[r²SCAN] In3AlP2Sb2 [No. 25] (remark: without LO-TO splitting): highest optical phonon frequency at Γ = 357 cm⁻¹
[SCAN] Au3TeSe3Br [No. 160]: harmonic average of the effective mass of holes over crystal directions = 1.021 m_e
[N12] Y2ZrN3 [No. 139]: density of states N(E) averaged over approximately E_F ± 0.2 eV = 0.184 states/eV per atom
[r²SCAN] Zr3V3SiAs2 [P-62m]: formation enthalpy = -0.9 eV per atom
[r²SCAN] cubic cadmium(II) telluride, (110)-plane biaxial strain: +2%, cell clamped out of plane: average distance from each atom to its closest neighbor = 2.872 Å, shortest Te–X distance (X in the first shell) = 2.872 Å, distance from tellurium to the furthest atom in its first coordination sphere = 2.883 Å
[r2SCAN-L] WMoSi2C4 [P3m1]: formation enthalpy = 0.1 eV per atom
[HSE12] Fe3PdO [No. 221]: calculated band gap E_g = 0.0 eV
[GGA-PBEsol] B2 CoAl [Pm-3m], +3% biaxial strain in the (111) plane: lowest ω_opt(Γ) (< 0 if imaginary) = 291.2 cm⁻¹
[vdW-DF-C09] Ni6SiSb [No. 123]: density of states N(E) averaged over approximately E_F ± 0.2 eV = 0.547 states/eV per atom
[r²SCAN] silicon ditelluride [No. 122]: unit-cell parameter a = 6.474 Å, length of lattice vector c = 9.902 Å, volumetric mass density = 4.534 g/cc, average distance from each atom to its closest neighbor = 2.529 Å, shortest Si–X distance (X in the first shell) = 2.529 Å, distance from silicon to the furthest atom in its first coordination sphere = 2.529 Å; vs observed: SiTe2 (CdI2 type, P-3m1): density 4.39 g/cm³ (pycnometry)
[GGA-PBEsol] ScGe2NbO8 [No. 82]: total (electronic + ionic) dielectric constant = 24
[r²SCAN] cadmium hafnate [No. 148]: formation enthalpy = -2.8 eV per atom